Calculated properties

β-Si3N4(0001) with 6.0 NH2 and 6.0 NH per nm², band of the N-H stretch of hydrogen-bonded NH2 bonded to Hf and Si (the higher in wavenumber of 2 such; one mode per cell) at the reacting site after the step N-HfCl3* + NH3 → N-HfCl2(NH2)* + HCl (earlier: HfCl4 binds at N-H and loses Cl as HCl), 1.5 nm² cell by r²SCAN+rVV10 (remark: such values missed their lab check in r2SCAN+rVV10; the product may have lower forms; rough for a hydrogen-bonded group) => 0→1 transition wavenumber (Morse oscillator estimate) 3194 cm^-1
α-cristobalite SiO2(101) with 4.9 single silanols per nm², band of the O-H stretch of weakly hydrogen-bonded OH bonded to Si (one mode per cell) at the reacting site before the step O-MoCl4* + SiH4 → O-MoHCl3* + SiH3Cl (earlier: MoCl5 binds at O-H and loses Cl as HCl), 1.6 nm² cell by r²SCAN+rVV10 (remark: such values missed their lab check in r2SCAN+rVV10; rough for a hydrogen-bonded group) => 0→1 transition wavenumber (Morse oscillator estimate) 3467 cm^-1